DFT results

Q: What does ωB97M-V//r²SCAN+rVV10 give for the reaction NH2* → NH2(g) (desorption of a radical) at a surface C atom at a step's edge on otherwise H-covered 4H-SiC(0001) with bilayer steps (a neighbouring C bears H, 2.62 nm² cell) (remark: not checked against measurements)?
A: The desorption energy, ΔE_des is 3.38 eV.